Calculated properties

compound; space group; system; theory; remark; result
3C-silicon carbide; F-43m, No. 216; As_C, defects of charge +1 at 1 × 10²⁰ cm⁻³, no scattering by free electrons or holes; HSE06 (partly with r2SCAN force constants) + T-matrix and Boltzmann transport; "the same calculation in r2SCAN missed its lab check on dopants that give free carriers; the defect's scattering is probably a little low; may not be converged in the phonon mesh"; "relative decrease in lattice thermal conductivity κL at 300 K 58 %; defect contribution to the thermal resistivity at 300 K 2.5 m K/kW"
rhodium monohydride (RhH); Fm-3m, No. 225; -; rev-vdW-DF2; not checked against measurements; formation enthalpy 0.08 eV/atom
amorphous In-Zn oxide (In:Zn = 2:1); -; Zn atom (bonded to 4 O at 1.93 to 2.13 Å), defect-free, quenched sample 2; r2SCAN with semicore states; "such values missed their lab check; a learned potential made the glass"; C_Q (e²qQ/h) of ⁶⁷Zn -30.1 MHz
nickel monosilicide (NiSi); Pnma, No. 62; V_Ni-V_Si divacancy; DFT-PBEsol; "the same calculation in r2SCAN missed its lab check on diffusion in compounds; a lower path may exist"; "migration energy Em (∥ c) 0.95 eV; Q∥c (formation plus migration), stoichiometric crystal at 300 °C 3.53 eV"
amorphous InZnO_x (In/Zn = 1/1); -; "O atom (bonded to 2 In and 2 Zn; 2.80 Å from the defect) at interstitial H (charge +1; as a hydroxyl; nearest metals Zn at 2.2 Å, Zn at 2.3 Å, In at 2.4 Å, Zn at 2.8 Å and In at 2.9 Å)"; HSE06 on r2SCAN geometries; "such values missed their lab check; a learned potential made the glass"; oxygen-17 quadrupolar coupling C_Q 3.62 MHz
an isolated pair of neutral K and Pb atoms; -; lowest electronic state found, classical scattering by the repulsive part of the potential, by centre-of-mass energy; scalar-relativistic MP2; not checked against measurements; "cross section for momentum transfer at an energy of 100 eV 5.04 Å²; cross section for momentum transfer at an energy of 300 eV 3.01 Å²; cross section for momentum transfer at an energy of 1000 eV 1.60 Å²"
gaseous WH2(NH2NH)Cp; -; -; ωB97X-D3(BJ); -; μ_tot 4.16 D
bare NiAl(110) surface; -; "I atom (bonded to Si; one of 3 alike) of intact adsorbed SiI4, coverage = 1.08/nm2"; RPBE ΔSCF on r2SCAN+rVV10 geometries; "its lab check passed, but had no case like this; at best metastable, as a reacted form is lower"; EB(I 3d5/2) (EF = 0, calibrated to one experimental line) 619.97 eV
adsorbed Ir(PF3)3 on the Si-terminated (011) facet of IrSi (axes chosen so that b < a < c); -; -; rev-vdW-DF2; -; "q_Bader(ads) -0.29 e; adsorption-induced work function change at a coverage of one adsorbate per 1.57 nm² 0.01 eV; maximum harmonic vibrational wavenumber of the adsorbate 867 cm-1"
(010) 180° domain wall in orthorhombic Pca21 Hf0.917Y0.042Nb0.042O2; -; no phase flip of the tetragonal pattern, polar layers coincident across the wall, a single random decoration of 216 lattice sites; PBEsol on r2SCAN+rVV10 geometries; "not checked against measurements; the walls aren't all flat"; "areal energy density of the domain wall 353 mJ/m²; mean barrier for the wall to move one step, held flat (with oxygen staying in its cation tetrahedron) 86 mJ/m²"
OH-terminated amorphous TiO2 (4.1 OH nm⁻²); -; "reaction O-H* + MoCl5 → O-MoCl4* + HCl at a full inhibitor layer of trimethoxy(propyl)silane (bound by Si(nPr)(OMe)3 + H* → SiC5H13O2* + CH4O; 2.0 per nm²), 1.46 nm² surface unit cell, gas-phase pressure of 10 Pa"; transition-state theory on rev-vdW-DF2//r2SCAN+rVV10; "not checked against measurements; from a constrained structure, not a true saddle; one patch of a glass that a learned potential made; with estimated vibrations"; "Arrhenius activation energy at 400 °C, relative to the adsorbed state 0.76 eV; common logarithm of the forward reaction rate coefficient (per second, from the adsorbed state) at 400 °C 5.5; log10 of the reactive sticking probability at 400 °C -7.0"
CCHCO adsorbed on Ru(10-15); -; -; rev-vdW-DF2; this method missed its lab check; ΔE_form with CH4, H2O and H2 gases as the energy reference 2.95 eV
bare (-111) surface of the monoclinic polymorph of ZrO2; -; ordered monolayer of the thiol C10H5F17S (R-SH → RS* + H*, R = 1H,1H,2H,2H-perfluorodecyl, H* on a surface anion), 3.38 molecules/nm², 3 per cell; rev-vdW-DF2; "this kind of calculation missed its lab check; protons moved, so the layer isn't quite the equation's product"; monolayer thickness d between the uppermost atoms of the uncoated substrate and of the molecules, neglecting H 12.8 Å
reaction of [Pd(H2O)4]²⁺ with C3H2O4²⁻ in water to give [Pd(C3H2O4)(H2O)2] and 2 H2O; -; ligand, in any protonation state: malonate; ωB97M-V/SMD//B3LYP-D4 with no outer waters; "this method missed its lab check; the method's mean absolute error on like measurements is 8.1 log units"; "common logarithm of the equilibrium binding constant at 25 °C 25.2; standard Gibbs free energy change for the reaction at 25 °C -144.0 kJ/mol"
gaseous 4-ClC6H4NH2; -; name: 4-chloroaniline; binary-encounter-Bethe (BEB) theory on Hartree-Fock orbitals with an ωB97M-V threshold; -; peak electron-impact TICS 17.5 Å²
one Pd atom on free-standing monolayer 1H-MoSe2 with a vacancy of one Mo and three of its Se neighbours (cut from the upper face); -; -; RPBE on r2SCAN+rVV10 geometries; the same calculation in r2SCAN+rVV10 missed its lab check; "Eb at the lowest-energy site, relative to the free atom (positive = bound) 3.75 eV; penetration transition-state energy vs. free atom -3.10 eV; energy at the most stable site relative to an adatom on the pristine sheet -2.36 eV; energy at the through-sheet saddle point with respect to an adatom on the defect-free sheet -1.72 eV"
amorphous In-Ga-Zn-O (In:Ga:Zn = 1:3:6); -; "Zn atom (neighbours O at 1.94, 2.00 and 2.03 Å; H at 1.67 Å; nearest metal Zn at 2.75 Å; 1.67 Å from the defect) at an O vacancy holding one H (charge +1; as H on metal; the missing O was bonded to 1 Ga and 3 Zn; nearest metals Zn at 1.8 Å, Zn at 1.9 Å, Zn at 2.3 Å, Ga at 2.8 Å and Zn at 3.3 Å)"; DFT-r2SCAN; "not checked against measurements; a learned potential made the glass; without the cell's charged background, about 0.2 eV higher per unit of positive charge; with the core hole its sign may differ"; "Zn 1s binding energy shift without final-state effects, relative to the Zn average in the defect-free film 0.81 eV; Zn 1s binding energy shift in the initial-state approximation, relative to the same atom without the defect 0.56 eV"
beta-Si3N4 (0001) with 6.0 OH and 6.0 NH groups per nm²; -; "reaction O-[C3H9Si]* + Ru(EtCp)2 → O-Ru(EtCp)* + [C3H9Si]EtCp (Ru(EtCp)2 = bis(ethylcyclopentadienyl)ruthenium) at a full inhibitor layer of (dimethylamino)trimethylsilane (bound by SiMe3(NMe2) + H* → SiC3H9* + C2H7N; 2.0 per nm²), 1.50 nm² surface unit cell, gas-phase pressure of 10 Pa"; transition-state theory on ωB97M-V//r2SCAN+rVV10; "not checked against measurements; from a constrained structure, not a true saddle; the slab has a lower form; with estimated vibrations"; common logarithm of the forward reaction rate coefficient (per second, from the adsorbed state) at 250 °C -39.4
gaseous SiHClBrI⁻; -; doublet, anion of: bromochloroiodosilane; ωB97X-D3(BJ); -; "unpaired spin population on hydrogen from Hirshfeld analysis 0.03; unpaired spin population on chlorine from Hirshfeld analysis 0.05; unpaired spin population on bromine from Hirshfeld analysis 0.18; unpaired spin population on iodine from Hirshfeld analysis 0.26"
gas-phase reaction Se(CF3)Cl → SeCl + CF3; -; -; a collision-limit estimate on r2SCAN-D4//PBE0-D3(BJ); not checked against measurements; "upper limit of log10 k∞ (k∞ in s⁻¹) at 200 °C -7.3; upper limit of log10 k∞ (k∞ in s⁻¹) at 300 °C -2.8; upper limit of log10 k∞ (k∞ in s⁻¹) at 400 °C 0.3"
gas-phase dissociative ionization e⁻ + Si(tBu)F2 → Si(tBu)F⁺ + F + 2 e⁻; -; -; CCSD(T)//ωB97X-D3(BJ); not checked against measurements; thermochemical reaction threshold ΔE(0 K) 13.37 eV
rutile TiO2 with 1 Ga for Ti and 1 Ta for Ti in 8 formula units; -; lowest arrangement found, stress-free, space group Cm, the ideal rutile cell's axes a ≤ b; PBEsol on r2SCAN+rVV10 geometries; this method missed its lab check; "ε∞,aa 6.61; optical dielectric constant along the b axis 6.61; ε∞ (E ∥ c) 7.67"
the gas-phase dissociative ionization e⁻ + Si(OtBu) → Si + OtBu⁺ (rearranged) + 2 e⁻; -; -; r2SCAN-D4//ωB97X-D3(BJ); not checked against measurements; thermochemical reaction threshold ΔE(0 K) 10.39 eV
Pca2_1 HfO2 (100) slab in vacuum (6 cation layers); -; polar c axis, optimized in-plane lattice constants, as-cut surface areas used, unpassivated; r2SCAN+rVV10; "not checked against measurements; the film left that phase as it relaxed, and what it became depends on the search; the k-mesh can miss a band edge"; "ionization energy averaged over both surfaces 8.49 eV; electron affinity E_vac − EC (avg. of both sides) 3.80 eV; calculated band gap (counting any surface states) 4.69 eV"